DFT results

optB88-vdW gives Cr5Ge3 (space group #140) a formation enthalpy of 0.1 eV per atom. HSE06+D3 predicts that B1 RbF has a calculated direct gap Eg^dir of 7.96 eV. As measured, RbF (Fm-3m) has a band gap of 10.3 eV (rock salt, mostly low-temperature values).